Simulation summary

crystal	symmetry	case	method	remark	result
m-zirconia	-	Ca$_{\mathrm{Zr}}$–V$_{\mathrm{O}}$ center, charge -1, spin 1/2, on the O site with 3 Zr at a mean 2.09 Å, about C1 symmetry, nucleus: Zr with 6 O at 2.04 to 2.26 Å, with the most spin	PBEsol on HSE06 geometries	hardly checked against measurements for such a metal; much of the isotropic part may be the PAW potential's error; the isotropic part is numerically unsure by about 3 MHz; the orbital term is left out, and may be large; the isotropic part lacks core polarization	a$_{iso}$(⁹¹Zr) -96.6 MHz
alpha-quartz silica	-	Mg$_{\mathrm{Si}}$–P$_{\mathrm{Si}}$ center, N↑ − N↓ equivalent to 1 μB at q = 0 and 0 μB at q = -1	HSE06	such values missed their lab check	emission bandwidth at 0 K for electron capture by a center of charge 0 0.67 eV; FWHM at 0 K of the luminescence from hole capture by a centre of charge -1 0.52 eV
IrSi	Pnma	Ta on Si's site	RPBE on r²SCAN geometries	not checked against measurements	heat of solution of tantalum (references: bulk Ta and bulk Si) 1.12 eV
C-type yttrium oxide	-	Ge$_{\mathrm{Y}}$–V$_{\mathrm{Y}}$ center, charge -1, spin 1/2, on the Y site with 6 O at a mean 2.28 Å and the Y site with 6 O at a mean 2.28 Å, about C1 symmetry, nucleus: Y with 6 O at 2.24 to 2.33 Å, 5.05 Å from the atom with the most spin	r²SCAN on HSE06 geometries	this charge is never the stable one	net unpaired spin inside the atomic Voronoi polyhedron 0.001 electrons
an O vacancy with added H near the interface of amorphous HfO2 on amorphous Al2O3	-	0.1 Å into the amorphous Al2O3 from interface 1	TASK	one site in one model; a metastable level in HSE06; the same calculation in HSE06 missed its lab check	E(0/-1) − E$_{V}$, with E$_{V}$ of amorphous HfO$_{2}$ 4.12 eV
bilayer of MoSiGeN4 (N-Ge-N-Mo-N-Si-N from the bottom) on MoSi2N4 with its upper layer shifted 1/6 of the cell's long diagonal from AbBcBbA AbBcBbA stacking	-	sites lettered from the bottom, anions in capitals, strained to a common lattice, AbBcBbA BcCaCcB is at 1/3	r²SCAN+rVV10	not checked against measurements	relative stacking energy (reference: AbBcBbA BcCaCcB) 42.40 meV per unit cell; vdW gap d$_{vdW}$ (atomic plane to atomic plane) 3.192 Å; potential step (top vacuum minus bottom vacuum) 595.6 mV
AlN(10$\bar{1}$0) surface with each top-layer Al capped by one NH$_{2}$ and each top-layer N by one H	-	band of the bend of NH bonded to three Al (the 2nd highest in wavenumber of 4 such; one mode per cell) at the reacting site after the step N-H* + HfCl4 → N-HfCl3* + HCl, in-plane cell area of 0.9 nm²	HSE06-D3(BJ)	not checked against measurements; this method's intensities are noisy here, and weak ones by twofold or more; the product may have lower forms	IR band intensity per simulation cell (electric field along the surface normal) 8.3 km/mol
In-doped GaN (P63mc, 2.78% of Ga sites substituted, 1.2×10²¹ cm⁻³)	-	periodic neutral impurities, r2SCAN lattice of the undoped host, spin-orbit coupling neglected	HSE06 on r²SCAN geometries	not checked against measurements	energy shift of the top of the valence band on doping, with the cores of the host atoms lined up 0.017 eV; spectral weight retained by the valence band edge 97 %; In character at the top of the valence band 1.4 %; change in CBM energy due to doping, with the host atom cores as reference -0.037 eV; conduction-band-edge spectral weight after doping 100 %; fraction of the conduction band edge state on indium 2.4 %
a-InGaZnO (In:Ga:Zn = 3:2:1)	-	O atom (bonded to 3 In and 1 Zn; 2.90 Å from the defect) at interstitial H (charge +1; as a hydroxyl; nearest metals Ga at 2.5 Å, In at 2.6 Å, In at 2.7 Å, In at 2.8 Å and In at 2.8 Å)	r²SCAN	not checked against measurements; a learned potential made the glass; without the cell's charged background, about 0.2 eV higher per unit of positive charge; with the core hole its sign may differ	ΔE$_{B}$(O 1s, initial state) with respect to the pristine-film O average -0.02 eV; initial-state oxygen 1s core-electron binding energy minus that of the same atom without the defect 0.14 eV
alpha-Al2O3	R-3c	Be on Al's site, charge +2, spin 3/2, about C3 symmetry, nucleus: O with 1 Be at 1.58 Å and 3 Al at 1.88 to 2.05 Å, 2.76 Å from the atom with the most spin, mean of 3 alike	PBEsol on HSE06 geometries	-	¹⁷O A$_{iso}$ -0.63 MHz; uniaxial hyperfine constant b of the oxygen-17 nucleus (A∥ = a + 2b) -2.29 MHz; nuclear quadrupole coupling constant of ¹⁷O 1.38 MHz; net unpaired spin inside the atomic Voronoi polyhedron 0.049 electrons
monoclinic HfO2	P21/c	La on Hf's site next to Zr on Hf's site, net spin 3 μB at charge +2 and 2 μB at charge +1	HISS	-	mass-weighted displacement ΔQ between charge states +2 and +1 3.68 amu^½ Å; peak atomic displacement for the +2/+1 charge-state pair 0.16 Å
TaCl5 adsorbed on Si-terminated TaSi2(10-12) precovered with 6.5 I per nm²	-	1.53 nm² cell	optB88-vdW//rev-vdW-DF2	the same calculation in rev-vdW-DF2 missed its lab check on clean surfaces; the surface itself rearranges; an adsorbed state may be short-lived; the search may have missed a lower arrangement of the layer	ΔE$_{ads}$ (negative for stable adsorption) -0.70 eV
AbC/AcB structure of antiparallel (AP) bilayer CdI$_{2}$	-	stacking listed bottom to top, anions in uppercase	rev-vdW-DF2 with spin-orbit coupling	not checked against measurements	valence band maximum at the Γ point with respect to the top-surface vacuum level -6.052 eV; share of the VBM partial charge density in layer 1 from the bottom 57 %; share of the VBM partial charge density in layer 2 from the bottom 43 %; CBM energy at the M point referenced to the top-surface vacuum level -4.152 eV; fraction of the CBM probability density in layer 1 from the bottom 38 %; fraction of the CBM probability density in layer 2 from the bottom 62 %
4H-SiC(11$\bar{2}$0), bare	-	etch step SF6(g) → 4 F (each on 1 Si) + SF2 (on 1 C) (SF6 breaking its S-F bond), surface area of 1.07 nm² per cell	r²SCAN+rVV10	not checked against measurements; its electronic state is in doubt	reaction energy referenced to the separated reactants -10.22 eV
Cl dopant at the O site of amorphous Ga-Zn-O with cation ratio Ga:Zn = 1:2	-	site average	r²SCAN	a learned potential made the glass; not checked against measurements; a lower hop is often missed; one hop doesn't show how mobile it is	smallest single-hop migration energy barrier for Cl at charge +1 1.77 eV
β-Si$_{3}$N$_{4}$(0001) surface terminated with 6.0 NH$_{2}$ and 6.0 NH per nm²	-	band of the wag of NH2 bonded to Hf and Si (the 2nd highest in wavenumber of 3 such; one mode per cell) at the reacting site before the step N-H* + N-HfCl3* → (N)2HfCl2* + HCl (earlier: HfCl4 binds at N-H and loses Cl as HCl), in-plane cell area of 1.5 nm²	PBEsol	such values missed their lab check in r2SCAN+rVV10	ν̃_harm 881 1/cm
interstitial Ir in amorphous HfO$_{2}$	-	charge state 0, averaged over cells	r²SCAN	a learned potential made the glass	strain energy of the amorphous host at the initial state of the hop 0.98 eV
Cu	Fm-3m	ordered alloy with Ni on 1 of 16 Cu sites, neutral Cu15Ni cell of symmetry Im-3m	r²SCAN	-	average lattice parameter a referred to the host unit cell 3.564 Å
gaseous GaCl2(NHtBu)	-	name: (tert-butylamido)dichlorogallium	binary-encounter-Bethe (BEB) theory on G0W0 levels//ωB97X-D3(BJ)	not checked against measurements	total electron-impact ionization cross section at 70 eV 23.0 Å²; total electron-impact ionization cross section at 100 eV 22.4 Å²; total electron-impact ionization cross section at 200 eV 17.9 Å²; total electron-impact ionization cross section at 500 eV 10.7 Å²; total electron-impact ionization cross section at 1000 eV 6.58 Å²
amorphous In-Ga-Zn oxide (In:Ga:Zn = 5:1:3)	-	O atom (neighbours Zn at 2.00 Å (which has 4 O), In at 2.11 Å (5 O), Zn at 2.15 Å (4 O), In at 2.22 Å (5 O); 3.76 Å from the defect) at an O vacancy holding one H (charge -1; as H on metal; the missing O was bonded to 2 In and 2 Zn; nearest metals In at 1.6 Å, In at 2.0 Å, Zn at 2.1 Å, Zn at 3.2 Å and Zn at 3.5 Å)	r²SCAN	such values missed their lab check; a learned potential made the glass; metals trap two of the electrons, and in HSE06 such forms are almost never as stable as charge +1	¹⁷O C_Q 2.70 MHz; quadrupolar asymmetry parameter η$_{Q}$ 0.86
otherwise hydrogen-terminated Ge(110) surface	-	reaction F* + H* → HF(g) (recombinative desorption) at two bonded surface atoms (Ge-F and Ge-H), A = 1.36 nm² per surface cell	HSE06-D3(BJ)//r²SCAN+rVV10 with a CCSD(T) cluster correction	r2SCAN+rVV10 missed its lab check on barriers	activation barrier 2.31 eV; reverse barrier from the adsorbed products 0.89 eV
bare Mo(110)	-	band of the rock of CH3 bonded to three Mo (mixed with the torsion of CH3 bonded to three Mo; the lower in wavenumber of 2 such; one mode per cell) at the reacting site before the step Me* + H* → CH4 (earlier: CH4 dissociates at a bond to H), 1.1 nm² cell	r²SCAN+rVV10	-	weight of the assigned motion in the band 62 %
SnSe$_{2}$-supported SnSSe layer (S-Sn-Se bottom to top) in AbC AbC registry	-	registry given bottom first, anions in caps, strained to a shared lattice constant a	rev-vdW-DF2	not checked against measurements	potential step (top vacuum minus bottom vacuum) 163.8 mV; interlayer C-mode frequency (rigid-layer approximation) 20.4 1/cm; LB mode frequency (rigid-layer approximation) 27.7 1/cm
an O vacancy with added H near the interface of HfO2 on GaN(0001)	-	0.8 Å into the amorphous HfO2 from interface 1, the Ga face, (0001), of GaN against HfO2	r²SCAN	one site in one model; includes a wider rearrangement of the stack; a lower structure may be missing; not checked against measurements	H binding energy (positive if bound) relative to interstitial H 4.6 Å into amorphous HfO$_{2}$, Fermi level at mid-gap of GaN 0.19 eV
the aqueous cleavage of the Si-O bond of Si(OH)3-OPO(OH)2 (a cluster model of phosphosilicate glass) by OH⁻ with N(CH3)4⁺	-	3 further explicit waters, etchant at 1 mol/L, its parts already together, associative path	PBE0-D3(BJ)/SMD//B3LYP-D4	this method missed its lab check; the change with temperature is unreliable	log₁₀(k$_{TST}$/s⁻¹) per bond (80 °C, [preassociated etchant] = 1 M) 4.5
Si-N bond scission by aqueous HF in SiF$_{3}$-NHSiH$_{3}$ (a model cluster for Si3N4)	-	+1 explicit H2O, [etchant] = 1 M, associative route	DLPNO-CCSD(T)/CBS//B3LYP-D4 plus ωB97M-V/SMD solvation	this method missed its lab check; no saddle was found, so a constrained structure stands in for it	Gibbs free energy change at 25 °C on going from the separated reactants to transition state 4 (breaking of the Si-N bond) 10.4 kJ mol⁻¹
gaseous Ru(NH2)2Cl2	-	-	ωB97M-V//ωB97X-D3(BJ)	-	singlet–triplet energy difference (triplet minus singlet) 33.9 kJ mol⁻¹
rhodium	#225	Al impurity on the (111) surface, Al dopant occupying a surface Rh lattice site at the step foot, one dopant per 8.0 Å step length, non-reconstructed (332) vicinal slab, 12.3 Å terraces, close-packed B-step with a triangular microfacet	PBEsol	-	z − z(unrelaxed step edge) -2.12 Å; in-plane offset Δx from the unrelaxed step edge in the step-down direction 0.82 Å; d$_{min}$(Al-Rh) 2.57 Å
2H-molybdenum diselenide	-	K$_{\mathrm{Mo}}$ center	DD-RSH-CAM	a charge may not be stable; a further charge may be stable	upper limit of the stable charge-state range 1 e; lowest stable defect charge state -2 e
inward diffusion of N at the Al-terminated γ-TiAl(110) surface	-	indices of the four-atom cell, 1.5 N atoms/nm², from its most stable site up to 2.15 Å deep to that 2.15 to 5 Å deep	r²SCAN+rVV10 + harmonic transition-state theory on rescaled rev-vdW-DF2 geometries and vibrations	not checked against measurements; the slab may have a lower magnetic state	log₁₀(k/s⁻¹) at 200 °C -14.2; log₁₀(k/s⁻¹) at 300 °C -9.4; log₁₀(k/s⁻¹) at 400 °C -6.1
clean W(110) surface	-	Co atom (in C11H10Co2O5; bonded to 5 C and Co, and to W of the surface) of the adsorbed product of the step CCTBA → CO* + C11H10Co2O5* (CCTBA dissociates at its Co-C bond), adsorbate coverage of 0.88 per nm²	r²SCAN ΔSCF on r²SCAN+rVV10 geometries	not checked against measurements; the product may have lower forms; less sure for a transition metal in a compound	core-level Co 2p3/2 binding-energy shift (relative to Co bonded to 5 C and Co in gaseous CCTBA, after adding the adsorbate-free surface's work function) -2.65 eV; initial-state part of the Co 2p3/2 shift (relative to Co bonded to 5 C and Co in gaseous CCTBA, after adding the adsorbate-free surface's work function) -0.31 eV; final-state (screening) part of the Co 2p3/2 shift (relative to Co bonded to 5 C and Co in gaseous CCTBA, after adding the adsorbate-free surface's work function) -2.34 eV
trinickel silicide	#221	Co$_{\mathrm{Ni}}$ center	PBEsol on r²SCAN geometries	not checked against measurements	heat of solution of cobalt (references: bulk Co and bulk Ni) 0.34 eV